Computed values

crystal & case & method & remark & result \\
\hline
initially bare NiAl(110), after adsorbing 26.0 O per nm² & 0.92 nm² cell & r2SCAN+rVV10 & a rebuilt layer, which a real surface needn't reach; from a provisional projection & mean ICOHP in the starting surface of the nickel–aluminum back bonds that remain intact, surface Ni subsequently bonded to 1 added O -1.29 eV; mean ICOHP of the intact Ni–Al back bonds after modification, for surface Ni bonded to 1 added O -1.44 eV \\
Cl/Al(111) with 14.5 Cl atoms nm⁻² adsorbed on the originally clean surface & 0.83 nm^2 surface supercell & r2SCAN+rVV10 & a rebuilt layer, which a real surface needn't reach; from a provisional projection & mean ICOHP of the intact Al–Al back bonds before modification, for surface Al bonded to 1 Cl of the added atoms -1.91 eV; ICOHP_avg,after of retained Al–Al back bonds for surface Al coordinated by 1 added Cl -2.11 eV \\